FrPbAs (No. 160) by r2SCAN shifted to the HSE06 gap+SOC => long-wavelength limit of the optical refractive index n∞ 3.53, clamped-ion dielectric permittivity ε(∞) 12.5, refractive index at a wavelength of 589 nm 3.62, Δn (long-wavelength limit) 0.517, birefringence (λ = 589 nm) 0.598, E_onset (direct absorption, α = 1/μm) 0.52 eV
LaYSi2 (No. 38) by r2SCAN => log-log slope of magnetic moment versus volume -0.02, inverse volume compressibility 79.0 GPa
Ba2LaUO6 (No. 148) by r2SCAN+U => E_f -3.5 eV per atom
Li3Ag2NpS6 (No. 12) by r2SCAN => mean Bader effective charge QB of Li 0.90 e, mean Bader effective charge QB of Ag 0.55 e, mean Bader effective charge QB of Np 2.02 e, mean Bader effective charge QB of S -0.97 e
Ni3RhCu (No. 11) by r2SCAN => average volume of nickel atoms by Bader partitioning 10.8 Å3, average volume of rhodium atoms by Bader partitioning 14.3 Å3, average volume of copper atoms by Bader partitioning 10.9 Å3
CaMn4Se8 (No. 166) by r2SCAN => n(Mn 3d) per atom summed over filled states 5.3, occupied Mn 3d band centre relative to EF -3.64 eV, n(Se 4p) per atom summed over filled states 4.7, occupied Se 4p band centre relative to EF -3.09 eV
Na2Sn3Br8 (No. 12) by r2SCAN+rVV10 => energy separation ΔE to the next valence band 0.17 eV
Cd4Be3Si3O12S (No. 218) by r2SCAN => B0 123 GPa
SrCeScO4 (No. 36) by r2SCAN+U => theoretical band-gap energy 1.8 eV
Sr2(O2)Br3 (No. 12) by r2SCAN+rVV10 => cell volume per atom 27 A^3/atom
MnGa2Br6Cl2 (No. 12) by r2SCAN+U+rVV10 => mean Bader effective charge QB of Mn 1.40 e, mean Bader effective charge QB of Ga 1.46 e, mean Bader effective charge QB of Br -0.51 e, mean Bader effective charge QB of Cl -0.64 e
hexagonal ZrRuAs by r2SCAN => resistivity–mean free path product along the worst axis 37.1 ×10⁻¹⁶ Ω m²
Ca3YSe4 (No. 65) by r2SCAN+rVV10 => perceptual lightness L* 37, a* value -2, CIELAB b* -12, chroma C* 13
CaPtBi2 (No. 129) by r2SCAN+rVV10 => average volume of calcium atoms by Bader partitioning 14.1 Å3, average volume of platinum atoms by Bader partitioning 24.5 Å3, average volume of bismuth atoms by Bader partitioning 32.1 Å3
Ca3Pd4Al2 (No. 12) by r2SCAN => 450 nm reflectance 46 %, 550 nm reflectance 58 %, 633 nm reflectance 66 %, 650 nm reflectance 68 %
K2Li2HfSe4 (No. 12) by r2SCAN => energy separation ΔE to the next valence band 0.09 eV
Ba6AgZn2 (No. 71) by r2SCAN => Ba 5d partial density of states at the Fermi level per eV per Ba atom 0.78, Ag 4d partial density of states at the Fermi level per eV per Ag atom 0.021, Zn 3d partial density of states at the Fermi level per eV per Zn atom 0.004
Ca3Mg3Zn8 (No. 71) by r2SCAN => elastic shear modulus 29.1 GPa, Young's modulus 73.4 GPa, Poisson ratio (ν) 0.26, crystallographic density Dx 4.23 g cm⁻³, inverse volume compressibility 51.0 GPa, Ranganathan–Ostoja-Starzewski anisotropy index 0.86
Y2ScAl6 (No. 191) by r2SCAN => E_f -0.5 eV per atom
Mg2Ni3In2 (No. 166) by r2SCAN => 450 nm reflectance 38 %, 550 nm reflectance 45 %, 633 nm reflectance 60 %, 650 nm reflectance 62 %
Sc3Zr2Zn3 (Immm) by r2SCAN => bare Drude plasma energy 3.13 eV, smallest principal Drude plasma energy ħω_p 2.56 eV, position of the lowest plasmon resonance 14.05 eV, percentage of solar radiation absorbed by an opaque slab 42 %, visible transmittance T_vis at a film thickness of 10 nm 22 %, width of the hyperbolic frequency range 0.00 eV
La3NiC4 (No. 12) by r2SCAN => C46 10.4 GPa
Ca2Ga3Al5 (P-4m2) by r2SCAN => optical dielectric constant (real part, 633 nm) 7.2, imaginary relative permittivity (2nk) at 633 nm 35
Hf3Ru4Ge (Pmmm) by r2SCAN => cell volume per atom 16 A^3/atom